Simulation summary

Tl8SI3Cl3 (R-3m, #166) was studied in r²SCAN+rVV10, where its average Tl Bader charge equals 0.62 e, its average S Bader charge equals -1.02 e, its average I Bader charge equals -0.59 e and its average Cl Bader charge equals -0.73 e.
Within r²SCAN, La3IrAl3Si2 (P-62m, #189) is found to have an average La Bader charge of 1.37 e, an average Ir Bader charge of -3.67 e, an average Al Bader charge of 1.05 e and an average Si Bader charge of -1.80 e.
Ti2PtCuGa2 (P-6m2, #187) was studied in r²SCAN, where its average Ti Bader charge equals 1.34 e, its average Pt Bader charge equals -1.74 e, its average Cu Bader charge equals -0.66 e and its average Ga Bader charge equals -0.14 e.
Within r²SCAN+rVV10, CoSn3Te (P21, #4) is found to have an average Co Bader charge of -0.45 e, an average Sn Bader charge of 0.33 e and an average Te Bader charge of -0.54 e.